Task: estimate the PBEsol result for Si: the Si(001) surface with 1 B, 2 Cl and 2 H added, structure a23942.
Answer: energy from the start -0.07 eV